{"formula": "Mn substituting for Co at the Σ3 (112)[1-10] symmetric tilt grain boundary in fluorite CoSi2", "case": "one solute atom per 1.04 nm²", "xc": "PBEsol", "remark": "not checked against measurements; the fracture surfaces are metastable", "Rice-Wang ΔW_sep per solute, no solute migration to a better surface site after cleavage (< 0 embrittling) [eV]": -0.05}
{"formula": "Ar segregated at the Σ5 (310)[001] symmetric tilt grain boundary in fcc Cu", "case": "1 solute atom per 0.81 nm²", "xc": "RPBE", "remark": "only its sign in r2SCAN was checked against measurements", "Rice-Wang ΔW_sep per solute, no solute migration to a better surface site after cleavage (< 0 embrittling) [eV]": -3.77}
{"formula": "Zr at the coincidence interface of Cu(111) with C-terminated 3C-SiC(-1-1-1)", "case": "one solute atom per 0.72 nm², matched at 13:9 surface cells, rotated by 13.9°, SiC strained by -1.4% and -1.4%", "xc": "r2SCAN", "remark": "this method missed its lab check; an idealized interface, with no sites tried inside the SiC; includes a transfer of charge that parted faces wouldn't have", "Rice-Wang change in work of separation per solute atom, solute on the SiC fracture surface (negative if embrittling) [eV]": -1.47, "shift in the work of separation per unit interface area due to segregation, for cleavage leaving the solute on SiC [J m⁻²]": -0.33}
{"formula": "vanadium at the coincidence-lattice interface of copper (111) with the nitrogen-terminated (0001) face of WC-type TaN", "case": "one impurity atom per 0.66 nm², near-coincidence match of 4:3 surface cells, in-plane rotation 30°, misfit accommodated by straining TaN -0.6% and -0.6%", "xc": "RPBE", "remark": "the same calculation in r2SCAN missed its lab check; an idealized interface, with no sites tried inside the TaN; the two sides sheared, so it depends on the coverage; the fracture surfaces are metastable", "Δ(2γ_int) per solute atom in the Rice-Wang model, solute on the Cu fracture surface (negative = embrittling) [eV]": 2.82}
{"formula": "Ni at the Σ5 (210)[001] symmetric tilt grain boundary in fcc Al", "case": "one solute atom per 0.89 nm²", "xc": "PBEsol", "remark": "only its sign in r2SCAN was checked against measurements; may depend on the cell's size", "solute-induced change in the work of separation per solute atom in the Rice-Wang model, lowest-energy site on either fracture surface (negative = embrittling) [eV]": 0.89}
{"formula": "Ta substituting for Al at the Σ3 (112)[1-10] symmetric tilt grain boundary in RhAl with the CsCl structure", "case": "1 solute atom per 0.87 nm²", "xc": "RPBE", "remark": "not checked against measurements", "solute-induced change in the work of separation per solute atom in the Rice-Wang model, lowest-energy site on either fracture surface (negative = embrittling) [eV]": -0.21}
{"formula": "Cu_Mo substitutional defect at the (103) symmetric [010]-tilt grain boundary in C11b MoSi2", "case": "1 solute atom per 0.99 nm²", "xc": "r2SCAN", "remark": "not checked against measurements", "solute-induced change in the work of separation per solute atom in the Rice-Wang model, lowest-energy site on either fracture surface (negative = embrittling) [eV]": -2.33, "change in work of separation per unit area (solute at its most stable site on either fracture surface) [J m⁻²]": -0.38, "FS segregation energy of the solute from a substitutional site in bulk MoSi2, minimum-energy site on either fracture surface (negative = bound) [eV]": -3.00}
{"formula": "Ta at the Σ9 (114)[1-10] symmetric tilt grain boundary in bcc W", "case": "one solute atom per 0.85 nm²", "xc": "r2SCAN", "remark": "only its sign was checked against measurements", "solute-induced change in the work of separation per solute atom in the Rice-Wang model, lowest-energy site on either fracture surface (negative = embrittling) [eV]": 0.42, "change in work of separation per unit area (solute at its most stable site on either fracture surface) [J m⁻²]": 0.08}
{"formula": "Ru substituting for Ni at the coincidence interface of NiAl(110) with bcc Ta(110)", "case": "one solute atom per 0.70 nm², matched at 2:3 surface cells, rotated by 0°, Ta strained by 0.1% and 0.1%", "xc": "r2SCAN", "remark": "this method missed its lab check; an idealized interface, with no sites tried inside the Ta; the conductor would break within itself first", "Δ(2γ_int) per solute atom in the Rice-Wang model, solute on the Ta fracture surface (negative = embrittling) [eV]": 1.13, "change in work of separation per area for cleavage that leaves the solute on tantalum [J m⁻²]": 0.26}
{"formula": "Σ5 (210)[001] symmetric tilt coincidence-site-lattice boundary in CsCl-type NiAl with Co occupying the Al site", "case": "1 solute atom per 0.73 nm²", "xc": "r2SCAN", "remark": "not checked against measurements; the host has moments that may be an artifact", "Rice-Wang ΔW_sep per solute, no solute migration to a better surface site after cleavage (< 0 embrittling) [eV]": 0.52, "change in work of separation per unit area (solute left in its as-cleaved position) [J m⁻²]": 0.11, "ΔE_seg,surf vs substitutional site in bulk NiAl, as-cleaved solute position, negative if bound [eV]": 0.22}
{"formula": "Mg at the (11-24)[1-100] symmetric tilt grain boundary in hcp Ru", "case": "one solute atom per 0.65 nm²", "xc": "r2SCAN", "remark": "only its sign was checked against measurements; the host has moments that may be an artifact", "solute-induced change in the work of separation per solute atom in the Rice-Wang model, lowest-energy site on either fracture surface (negative = embrittling) [eV]": -1.46, "change in work of separation per unit area (solute at its most stable site on either fracture surface) [J m⁻²]": -0.36}
{"formula": "Mo Σ7 (321)[-111] symmetric tilt GB (bcc) containing Sc", "case": "1 solute atom per 0.93 nm²", "xc": "RPBE", "remark": "only its sign in r2SCAN was checked against measurements", "solute-induced change in the work of separation per solute atom in the Rice-Wang model, lowest-energy site on either fracture surface (negative = embrittling) [eV]": -0.43}